DFT (PBEsol) gives Ru2Rh3Pt4(001) surface (No. 12) (thickness t = 11.6 Å) a work function Φ of 5.45 eV.
vdW-DF2 gives the (11-20) surface of Ti2AgCu3 (P3m1) (5.4 Å film) a work function Φ of 4.05 eV.
DFT (PBEsol) predicts that the (001) surface of ZrMnGe (I4/mmm) (13.5 Å film) has a work function Φ of 3.40 eV.
HSE06 hybrid DFT gives the (110) surface of TiIr2In (P4/mmm) (8.4 Å film) a work function Φ of 4.57 eV.
AM05 gives Cu3Zn(0001) surface (No. 194) (thickness t = 8.4 Å) a work function Φ of 4.64 eV.
HSE06 hybrid DFT gives a (001) slab of Mg3PtPd (~9 Å slab cut parallel to {110} of the tetragonal parent structure, with Zn occupying the outermost Mg sites) a work function Φ of 4.53 eV.
r²SCAN+D3(BJ)-ATM predicts that Ca5Au2(001) surface (No. 15) (thickness t = 3.8 Å) has a work function Φ of 2.67 eV.
BEEF-vdW gives Nb2Pd(101) surface (No. 140) (thickness t = 9.9 Å) a work function Φ of 4.35 eV.